Computed values

Compound  Case  Theory  Remark  Outward kinetic energy left to the AlCl3 once it has escaped (estimated after a recoil of 9.972 eV) [eV]
initially unterminated α-Al2O3(0001) carrying O-to-2 Cl replacements at 5.1 per nm²  recoil ejection of AlCl from the surface, kick along the outward normal to the group fragment of 1 Al and 1 Cl as a whole with ligands that it shared with its neighbours, which has 2 Al-O, 2 Al-Cl and 1 Cl-Al bonds to the surface and whose Al lies 4.32 Å below the highest atom, 1.37 nm² cell at 0 K  r2SCAN molecular dynamics  not checked against measurements; may be off, as the trajectory didn't conserve energy well  0.47